Computed values

SnSTe (P3m1), sheet, 2 layers | PBE+D3(BJ) | work function: 5.4 eV